{"compound": "Mg4In2N", "space_group": "I4_1/amd", "system": "(103) surface plane", "method": "r2SCAN", "work function [eV]": 3.65}
{"compound": "Ta3Rh", "space_group": "Pm-3n", "system": "(221) surface", "method": "PBEsol", "work function [eV]": 4.09}
{"compound": "Sr3Cu4Ge4", "space_group": "Immm", "system": "(017) surface plane", "method": "r2SCAN", "work function [eV]": 3.44}
{"compound": "Ta2WB2", "space_group": "P4/mbm", "system": "(301) surface plane", "method": "r2SCAN", "work function [eV]": 4.33}
{"compound": "HfAl2Ge", "space_group": "I4/mmm", "system": "(110) surface", "method": "r2SCAN+rVV10", "work function [eV]": 4.15}
{"compound": "LiHf3N4", "space_group": "I4/mmm", "system": "(100) surface plane", "method": "r2SCAN", "work function [eV]": 2.69}
{"compound": "Y6GaSe5", "space_group": "C2/m", "system": "(10-1) surface plane", "method": "r2SCAN+rVV10", "work function [eV]": 2.87}
{"compound": "Heusler CuAuZn2", "space_group": "Fm-3m", "system": "(221) surface plane", "method": "PBEsol", "work function [eV]": 4.51}